DFT results

A sheet of VMo2ReS8 was studied in r²SCAN (remark: doubtful: it includes the strain energy of another functional's geometry), where its E_mix (reference: Mo₃ReS₈ and V₃ReS₈ sheets of the same type) equals -73.34 meV/atom.